- RbY2TlS4 [P-6m2]: SCAN (remark: doubtful: it includes the strain energy of another functional's geometry) E$_f$ -2.0 eV per atom
- AlYSc$_2$N$_4$ [P3m1]: SevenNet-l3i5 (machine-learned potential) E$_f$ -1.5 eV per atom
- GaZnTiCa [F$\bar{4}$3m]: SCAN+rVV10 E$_f$ -0.2 eV per atom
- In$_4$GaP$_3$Bi$_2$ [Imm2]: AM05 (remark: doubtful: it includes the strain energy of another functional's geometry) E$_f$ -0.1 eV per atom
- IrYP$_2$ [I$\bar{4}$m2]: TM E$_f$ -1.0 eV per atom
- ScKSe2 [R3m]: GGA-PBEsol E$_f$ -1.5 eV per atom
- FeB-type titanium monosilicide [Pnma]: r2SCAN+rVV10 (remark: doubtful: it includes the strain energy of another functional's geometry) E$_f$ -0.8 eV per atom; vs experimental value: formation enthalpy = -39.2 kcal/mol (298 K)
- AgCuHgSnS4 [I-4]: r2SCAN+SOC E$_f$ -0.4 eV per atom
- Al$_6$PdLa$_2$ [P$\bar{3}$m1]: PET-MAD-S 1.6 (machine-learned potential) E$_f$ -0.6 eV per atom
- Ca2RuRhGe2 [P-4m2]: revTPSS E$_f$ -0.7 eV per atom
- TaAgAl2 [P4/mmm]: rSCAN E$_f$ -0.2 eV per atom
- Al$_3$PdRu$_2$ [Cmmm]: HSE (remark: doubtful: it includes the strain energy of another functional's geometry) E$_f$ -1.0 eV per atom
- In$_4$CaSrO$_8$ [F$\bar{4}$3m]: GGA-PBEsol E$_f$ -2.0 eV per atom
- Ca$_2$Ba$_2$Li$_4$SbAs$_3$ [Cm]: GGA-PBEsol (remark: doubtful: it relaxed to a cell whose proportions differ from the given one's by over 8%) E$_f$ -1.0 eV per atom
- CdHg2In3Sb3S3 [Cm]: GGA-PBEsol E$_f$ -0.2 eV per atom
- Cr$_7$Ge [Pm$\bar{3}$]: r²SCAN E$_f$ 0.3 eV per atom
- Pt$_2$TiZrSi$_2$ [P$\bar{4}$m2]: GGA-PBEsol E$_f$ -1.0 eV per atom
- In$_2$AgS$_3$I [Cm]: r2SCAN+SOC E$_f$ -0.7 eV per atom
- Al$_3$As$_2$Sb [P3m1]: PET-OMat-S+D3(BJ) (machine-learned potential) E$_f$ -0.3 eV per atom
- IrKSe$_2$ [R3m]: RPA@r2SCAN E$_f$ -0.7 eV per atom
- Au$_2$MgS$_4$ [I4$_1$/a]: r2SCAN+D3(BJ) (remark: doubtful: it includes the strain energy of another functional's geometry) E$_f$ -0.6 eV per atom
- BeHg$_3$Se$_2$Te$_2$ [Pmm2]: r²SCAN E$_f$ -0.3 eV per atom
- Re2MoS5Te [P3m1]: N12 (remark: doubtful: it includes the strain energy of another functional's geometry) E$_f$ -0.3 eV per atom
- AgW$_2$Ta$_2$ [I4/mmm]: MACE-MPA-0 (machine-learned potential) (remark: doubtful: it relaxed to a cell whose proportions differ from the given one's by over 8%) E$_f$ 0.2 eV per atom
- Zn$_5$S$_4$Se [Cm]: r²SCAN E$_f$ -1.0 eV per atom
- Ag2GeO3 [P212121]: r²SCAN E$_f$ -1.0 eV per atom
- GaPt$_2$Mg [I4/mmm]: mBEEF E$_f$ -0.9 eV per atom
- GaAlAsSb [Cc]: LAK (remark: doubtful: it includes the strain energy of another functional's geometry) E$_f$ -0.4 eV per atom
- AlCu$_2$Ag [I$\bar{4}$m2]: LDA E$_f$ -0.1 eV per atom
- Nb$_2$WC$_3$ [Cm]: HSE E$_f$ -0.2 eV per atom
- ZnZr3 [P63/mmc]: GGA-PBEsol E$_f$ -0.1 eV per atom
- BaAuIn3 [I4mm]: optPBE-vdW E$_f$ -0.5 eV per atom